amorphous In-Ga oxide (In:Ga = 1:1), In atom (bonded to 6 O; 2.66 Å from the defect) at interstitial H (charge +1; as a hydroxyl; nearest metals In at 2.5 Å, In at 2.6 Å, In at 2.7 Å, Ga at 2.8 Å and Ga at 2.8 Å)
functional: HSE06 on r2SCAN geometries
remark: such values missed their lab check, which had only other elements; a learned potential made the glass; includes a lasting rearrangement of the glass
¹¹⁵In quadrupolar coupling constant C_Q: -156 MHz

amorphous oxide of In and Zn in the atomic ratio 5:1, In atom (bonded to 6 O; 3.64 Å from the defect) (the higher in coupling of 2 such) at an O vacancy (charge 0; the missing O was bonded to 3 In; nearest metals In at 1.6 Å, In at 1.9 Å, In at 2.1 Å, In at 3.6 Å and In at 3.6 Å)
functional: HSE06 on r2SCAN geometries
remark: such values missed their lab check, which had only other elements; a learned potential made the glass
¹¹⁵In quadrupolar coupling constant C_Q: 185 MHz

amorphous In-Ga-Zn oxide (In:Ga:Zn = 1:3:2), In atom (neighbours O at 2.07, 2.14, 2.14 and 2.21 Å; H at 1.84 Å; nearest metal Ga at 2.98 Å; 1.84 Å from the defect) at interstitial H (charge -1; as H on metal; nearest metals In at 1.8 Å, In at 2.3 Å, Ga at 2.4 Å, Ga at 2.7 Å and Ga at 3.1 Å)
functional: r²SCAN
remark: such values missed their lab check, which had only other elements; a learned potential made the glass; usually not the lowest form at this charge; includes a lasting rearrangement of the glass
¹¹⁵In quadrupolar coupling constant C_Q: 181 MHz
EFG asymmetry parameter η: 0.68

amorphous oxide with a metal composition of In:Ga:Zn = 3:1:2, In atom (with a share of the trapped electrons; neighbours O at 2.10, 2.14, 2.21 and 2.22 Å; nearest metal Zn at 3.10 Å; 1.92 Å from the defect) at an O vacancy (charge 0; the missing O was bonded to 3 In; nearest metals In at 1.9 Å, In at 1.9 Å, In at 2.3 Å, Zn at 3.5 Å and Zn at 3.5 Å)
functional: r²SCAN
remark: such values missed their lab check, which had only other elements; a learned potential made the glass
¹¹⁵In quadrupolar coupling constant C_Q: 140 MHz
EFG asymmetry parameter η: 0.44

a-InGaZnO₄ model prepared by cooling at 3 K/ps, In atom (bonded to 7 O; 3.97 Å from the defect) at an O vacancy holding one H (charge +1; as H on metal; the missing O was bonded to 2 In and 2 Zn; nearest metals Zn at 1.9 Å, In at 2.0 Å, Zn at 2.3 Å, In at 2.4 Å and Ga at 3.4 Å)
functional: LAK on r2SCAN geometries
remark: such values missed their lab check, which had only other elements; a learned potential made the glass
¹¹⁵In quadrupolar coupling constant C_Q: -190 MHz

In₂O₃ in the amorphous phase, In atom (with a share of the trapped electrons; neighbours O at 2.15, 2.18, 2.19 and 2.32 Å; nearest metal In at 2.88 Å; 2.01 Å from the defect) at an O vacancy (charge 0; the missing O was bonded to 3 In; nearest metals In at 1.8 Å, In at 2.0 Å, In at 2.6 Å, In at 3.5 Å and In at 3.8 Å)
functional: HSE06 on r2SCAN geometries
remark: such values missed their lab check, which had only other elements; a learned potential made the glass; the structure isn't a minimum in HSE06; the sign means little, as η is near 1
¹¹⁵In quadrupolar coupling constant C_Q: 243 MHz
EFG asymmetry parameter η: 0.93

amorphous oxide with a metal composition of In:Ga:Zn = 2:1:2, In atom (bonded to 6 O; 3.46 Å from the defect) at interstitial H (charge -1; as H on metal; nearest metals Ga at 1.6 Å, Ga at 1.9 Å, Zn at 3.1 Å, In at 3.1 Å and Ga at 3.4 Å)
functional: HSE06 on r2SCAN geometries
remark: such values missed their lab check, which had only other elements; a learned potential made the glass; usually not the lowest form at this charge; includes a lasting rearrangement of the glass
¹¹⁵In quadrupolar coupling constant C_Q: 86 MHz

amorphous In-Ga-Zn oxide (In:Ga:Zn = 3:1:1), In atom (bonded to 6 O at 2.06 to 2.46 Å), defect-free, quenched sample 6
functional: HSE06 on r2SCAN geometries
remark: such values missed their lab check, which had only other elements; a learned potential made the glass
¹¹⁵In quadrupolar coupling constant C_Q: -266 MHz

amorphous In-Ga-Zn oxide (In:Ga:Zn = 2:3:1), In atom (bonded to 5 O; to 4 O without the defect; 3.83 Å from the defect) at an O vacancy holding one H (charge +1; as H on metal; the missing O was bonded to 2 Ga and 1 Zn; nearest metals Ga at 1.7 Å, Zn at 2.2 Å, Ga at 2.2 Å, Zn at 2.8 Å and Ga at 3.2 Å)
functional: r²SCAN
remark: such values missed their lab check, which had only other elements; a learned potential made the glass; includes a lasting rearrangement of the glass
¹¹⁵In quadrupolar coupling constant C_Q: -286 MHz
EFG asymmetry parameter η: 0.59

amorphous oxide with a metal composition of In:Ga:Zn = 10:1:1, In atom (bonded to 5 O at 2.06 to 2.17 Å), pristine, quenched model 7
functional: HSE06 on r2SCAN geometries
remark: such values missed their lab check, which had only other elements; a learned potential made the glass
¹¹⁵In quadrupolar coupling constant C_Q: 317 MHz

amorphous oxide of In and Ga in the atomic ratio 2:1, In atom (bonded to 6 O; 3.06 Å from the defect) at interstitial H (charge -1; as a hydroxyl; nearest metals In at 2.4 Å, Ga at 2.4 Å, In at 2.6 Å, In at 2.6 Å and In at 3.1 Å)
functional: LAK on r2SCAN geometries
remark: such values missed their lab check, which had only other elements; a learned potential made the glass; metals trap two of the electrons, and in HSE06 such forms are almost never as stable as charge +1; includes a lasting rearrangement of the glass
¹¹⁵In quadrupolar coupling constant C_Q: 135 MHz

amorphous oxide with a metal composition of In:Ga:Zn = 4:1:1, In atom (bonded to 6 O at 2.08 to 2.23 Å), pristine, quenched model 5
functional: HSE06 on r2SCAN geometries
remark: such values missed their lab check, which had only other elements; a learned potential made the glass
¹¹⁵In quadrupolar coupling constant C_Q: 189 MHz